DFT results

r²SCAN gives the C40 TaSi2(0001) / 4 atomic planes of hcp Ru(0001) / C40 TaSi2(0001) junction (listed from the bottom up, matched at 1:3:1 surface cells, strained by up to 1.3%, close-packed rows parallel) (remark: an idealized interface; a layer is distorted or partly rebuilt; a lower structure may exist) a net QTAIM charge per unit area of the lower TaSi2 of 4.7 e/nm² and a ruthenium net Bader charge per unit area of -9.4 e/nm².